| Compound | Case | Functional | Remark | Ground-state partial charge on Ni from Bader analysis [e] | QTAIM charge of Ni in the presence of the core hole, including the hole's charge [e] |
|---|---|---|---|---|---|
| clean (110)-oriented NiAl surface | surface Ni atom (bonded to 6 Al and 4 Ni, and to S of the adsorbate; 0.1 Å above the adsorbate-free surface's top heavy atom) beside intact adsorbed H2S, θ = 1.08 nm⁻² | r²SCAN on r²SCAN+rVV10 geometries | - | -1.23 | -0.47 |
| NiSi(010) (clean surface, Pnma indexing, b = shortest axis) | surface Ni atom (bonded to H and 4 Si, and to Al of the adsorbate; 0.1 Å above the adsorbate-free surface's top heavy atom) beside reacted AlHMe2 (split into CH4Al (on Ni and Si) and CH3 (on Si)), θ = 0.89 nm⁻² | r²SCAN on r²SCAN+rVV10 geometries | the thin slab distorts; the surface is metastable, as it has a lower form; other products may be lower | -0.55 | -0.17 |